| Compound | Symmetry | Case | Theory | Result |
|---|---|---|---|---|
| Ba-Ca-Sn compound BaCaSn | #62 | - | HSE06 + spin-orbit coupling | undoped Seebeck coefficient at 300 K in the density-of-states scattering model -904 uV/K; undoped Seebeck coefficient at 600 K in the density-of-states scattering model -484 uV/K; undoped Seebeck coefficient at 900 K in the density-of-states scattering model -329 uV/K |
| AgCuGa₂Te₂Se₂ | #5 | - | r2SCAN+rVV10 | Ag-projected mean phonon frequency 83 cm^-1; Cu-projected mean phonon frequency 116 cm^-1; Ga-projected mean phonon frequency 166 cm^-1; Te-projected mean phonon frequency 121 cm^-1; Se-projected mean phonon frequency 152 cm^-1 |
| Sm2Co(SO4)2(TeO3)2 | P-1 | - | r2SCAN+U | rms atomic displacement of samarium per Cartesian direction at 0 K 0.033 Å; rms atomic displacement of cobalt per Cartesian direction at 0 K 0.041 Å; rms atomic displacement of tellurium per Cartesian direction at 0 K 0.035 Å; rms atomic displacement of sulfur per Cartesian direction at 0 K 0.042 Å; rms atomic displacement of oxygen per Cartesian direction at 0 K 0.062 Å |
| copper oxide (CuO) | #87 | at 600 K | r²SCAN | lattice thermal conductivity along the a axis 7.9 W/m-K; κL,b 7.9 W/m-K; phonon thermal conductivity parallel to c 18 W/m-K |